When AgAuS8V4 (space group Cm, no. 8) (at 4.5 GPa) is calculated with rev-vdW-DF2, the calculated energy gap is 0.00 eV. When C4Cr3Nb (space group Pm-3m, no. 221) ((001) in-plane biaxial strain of -2%) is calculated with SCAN+rVV10, the N(E) within ~0.2 eV of EF is 0.540 states/eV per atom, the spin polarisation near the Fermi level is 73.68 % and the maximum local spin moment is 2.327 μ_B. We ran CHGNet 0.3.0 (machine-learned potential) on GeSi5 (space group P-3m1, no. 164) (+2% [0001] uniaxial strain) (remark: without LO-TO splitting) and found that its top zone-centre optical mode is 400 1/cm. We ran HSE06 on AgF4Li3Sr4Te4 (space group I-42m, no. 121) and found that its calculated energy gap is 3.32 eV. When Al4Mo3 (space group I4/mmm, no. 139) is calculated with PBEsol, the N(E) within ~0.2 eV of EF is 0.701 states/eV per atom. When BiLi3Te4 (space group I4/mmm, no. 139) is calculated with HSE06, the calculated energy gap is 0.00 eV. We ran HSE06 on CrO2Sr (space group P4/mmm, no. 123) ((100) in-plane biaxial strain of +1%) and found that its maximum local spin moment is 3.440 μ_B, its strain-induced change in total energy is 1.891 meV atom⁻¹ and its mean biaxial stress (tension positive) is 2.361 GPa. When BaSe3V (space group Pm-3m, no. 221) is calculated with revTPSS, the N(E) within ~0.2 eV of EF is 1.045 states/eV per atom, the spin polarisation near the Fermi level is 78.91 % and the maximum local spin moment is 1.364 μ_B. When Ag2Au3Cu4Sn3 (space group P3m1, no. 156) is calculated with r²SCAN, the N(E) within ~0.4 eV of EF is 0.232 states/eV per atom. We ran HSE06 on SrMg2Ag4 (space group I4/mmm) (+2% uniaxial strain along [110]) (remark: doubtful) and found that its N(E) within ~0.2 eV of EF is 0.220 states/eV per atom. When NaNdO2 (space group R-3m, no. 166) is calculated with PBEsol+SOC, the calculated energy gap is 0.00 eV. When SnP (space group P-3m1) is calculated with rev-vdW-DF2, the stiffness matrix element C44 is 26.32 GPa and the ν (Hill average) is 0.240. When CsCl-type InLa (space group Pm-3m, no. 221) is calculated with BEEF-vdW, the N(E) within ~0.2 eV of EF is 0.626 states/eV per atom, the Fermi velocity averaged over the Fermi surface is 3.524 10⁵ m/s, the Voigt–Reuss–Hill shear modulus is 21.42 GPa, the modulus of elasticity (Hill average) is 55.72 GPa, the stiffness matrix element C11 is 58.26 GPa and the stiffness matrix element C12 is 40.66 GPa. We ran PBEsol+SOC on Al2In6O (space group Fm-3m, no. 225) and found that its N(E) within ~0.2 eV of EF is 0.470 states/eV per atom. When unstrained La2O3 (P-3m1) is measured, the static permittivity is 30 (approximate). When A-type lanthanum oxide (+2% equibiaxial strain in (11-20), other strain components zero) is calculated with PBEsol, the total (electronic + ionic) dielectric constant is 32.7. We ran PET-MAD-S 1.6 (machine-learned potential) on Ag3Nb4 (space group P6/mmm, no. 191) (remark: without LO-TO splitting) and found that its top zone-centre optical mode is 296 1/cm. When Sr2UP2O10 (space group C2/m) is calculated with HSE06, the formation energy is -3.01 eV/atom. When Ga2Se2Te (space group I41md, no. 109) ((100) in-plane biaxial strain of +0.5%) is calculated with DD-PBE0, the calculated direct band gap is 2.575 eV. When Al2Cu2HgS5 (space group Cm, no. 8) is calculated with r²SCAN, the hole conductivity effective mass (directional harmonic mean) is 0.663 m0. When Al4Pt3 (space group R-3m, no. 166) is calculated with vdW-DF-C09 (remark: doubtful: it includes the strain energy of another functional's geometry), the formation energy is -0.91 eV/atom. When Al12Hf (space group Fm-3m, no. 225) is calculated with HSE06, the N(E) within ~0.4 eV of EF is 0.317 states/eV per atom. We ran r²SCAN on Ge3Si2C (space group P3m1) and found that its cell volume per atom is 18.2 Å³/atom. When C6Hf2Si3W (space group P3m1, no. 156) is calculated with HSE06 (remark: doubtful: it includes the strain energy of another functional's geometry), the formation energy is 0.04 eV/atom. We ran r²SCAN+SOC on PdAu4 (space group Immm) (remark: doubtful: it includes the strain energy of another functional's geometry) and found that its formation energy is -0.07 eV/atom. We ran vdW-DF2 on COTe (space group R3m) and found that its formation energy is -0.35 eV/atom. When Co3Hf2Y2 (space group R-3m, no. 166) is calculated with PBEsol, the N(E) within ~0.2 eV of EF is 0.645 states/eV per atom. We ran HSE06 on Al5Sb3Se3 (space group Pmm2, no. 25) (uniaxially strained by +2.4% along [010], zero transverse strain) and found that its calculated energy gap is 1.46 eV. When BiErZr (space group P4/nmm, no. 129) (at 1.5 GPa) is calculated with r²SCAN, the spin polarisation near the Fermi level is -67.74 % and the maximum local spin moment is 2.531 μ_B. We ran PBEsol on AlCoFe (space group P3m1, no. 156) and found that its cell volume per atom is 11.1 Å³/atom. We ran r²SCAN on ordered Cd0.25Hg0.75Te (space group Pmn21, no. 31) ((001) in-plane biaxial strain of -0.75%) and found that its a-axis lattice constant is 9.217 Å, its b is 7.973 Å, its unit cell dimension c is 7.667 Å, its theoretical density is 7.218 g/cm^3, its mean NN distance is 2.835 Å and its shortest Te–neighbor distance in the first coordination shell is 2.831 Å. When Al5B2P2As5 (space group R3m) (+2% biaxial strain in the (0001) plane) is calculated with r²SCAN, the cell volume per atom is 20.2 Å³/atom. We ran r²SCAN on Ti2Co7 (space group Fmmm) (remark: doubtful) and found that its net magnetization is 1.05 Bohr magnetons per atom.